First-principles data

We ran DFT-PBEsol on Pb$_{8}$SeS$_{5}$Te$_{2}$ in Fmm2 (remark: doubtful: the cell's symmetry or starting geometry may have kept it from a lower structure) and found that its Pb$_{4}$Se$_{3}$Te–Pb$_{4}$S$_{3}$Te mixing energy (Fmmm endmembers as reference) is 8.868 meV per atom.